Q: What does r2SCAN give for the (101) F8 Fe2 Mn1 surface (I-42m, tetragonal) (8.7 Å slab) (remark: not the ground state)?
A: The ⟨dNN⟩ is 1.893 Å, the slab thickness between the outermost nuclei is 9.299 Å and the smallest interatomic separation is 1.756 Å.

Q: What does LDA give for the (100) Ca1 Cu1 Mg1 surface (Pbcm, orthorhombic) (11.4 Å slab) (remark: doubtful: it includes the strain energy of another functional's geometry)?
A: The surface energy γ is 0.73 J m⁻².

Q: What does PET-OMAD-S (machine-learned potential) give for Ca1 Ni1 O3 (R-3c, rhombohedral)?
A: The average volume per atom is 9.9 Å3/atom.

Task: estimate the r2SCAN result for neutral interstitial C (C_i) in C1 P3 Se3 Y8 (R-3m, rhombohedral) (30 atoms per supercell, pure elements as reference).
Answer: E_f -0.52 eV

Q: What does HSE06 give for a neutral Li-on-Cr antisite in NaLi2CrO4 (I-42m) (32-atom cell)?
A: The theoretical energy separation between the highest filled and lowest empty states is 1.251 eV, the net μ_spin per cell is 3 Bohr magnetons and the highest spin magnetic moment among all atomic sites is 0.939 Bohr magnetons.

Task: estimate the r2SCAN+SOC result for Zr incorporated on the La sublattice (Zr_La) (site 1 of 2) in La1 Sn1 Zn1 (P6_3/mmc, hexagonal) (1 of 12 replaced).
Answer: substitution energy E_sub 2.15 eV

Q: What does LDA give for the (110) Ba1 Ge1 Mg1 surface (P2_13, cubic) (15.3 Å slab)?
A: The electron affinity χ is 2.58 eV.

Q: What does HSE12 give for Al2 As4 Ba2 Mg1 (C2/m, monoclinic)?
A: The theoretical lowest direct band-gap energy E_dir is 1.397 eV and the harmonic mean of the directional hole effective masses is 0.470 m0.

Q: What does PBEsol give for the (010) B1 Hf3 Se3 surface (P2_1/m, monoclinic) (3.6 Å slab)?
A: The average DOS within approximately ±0.2 eV of the Fermi level is 0.373 states/eV per atom.

Task: estimate the vdW-DF3-opt1 result for Ti incorporated on the Hf sublattice (Ti_Hf) in Al2 Ca1 Cu4 Hf1 (P-6m2, hexagonal) (1 of 4 replaced) (remark: doubtful: it includes the strain energy of another functional's geometry).
Answer: substitution energy E_sub 0.27 eV

Q: What does HSE06 give for Sn incorporated on the Tl sublattice (Sn_Tl) in F6 Na1 Rb2 Tl1 (Fm-3m, cubic) (1 of 4 replaced)?
A: The theoretical largest gap near EF is 5.220 eV and the theoretical energy separation between the highest filled and lowest empty states is 0.000 eV.

Q: What does HSE06 give for the (010) surface of Sc2S3 (Fddd) (7.7 Å film)?
A: The surface energy γ is 0.52 J m⁻².